Within r²SCAN, SrTi5O11 [P21/c] is found to have a depth of the hole polaron level of 1.82 eV and an E$_{ST}$ (hole) of 0.657 eV.